Computed values

compound  case  theory  remark  transition level below conduction band (-1/-2) [eV]  transition level above valence band (-1/-2) [eV]
O_i in a melt-quenched a-InGaZnO4 model, dT/dt = -270 K/ps during the quench  at a site where it rests at charge 0 as a peroxide ion, with O bonded to Zn at 2.00 Å, In at 2.09 Å, and O bonded to In at 2.12 Å, Zn at 2.27 Å, Zn at 2.32 Å  HSE06  a learned potential made the glass; not checked against measurements, and a related check on crystals missed; a single hole may be bound too weakly; one site in one model; includes a lasting rearrangement of the glass  1.22  1.04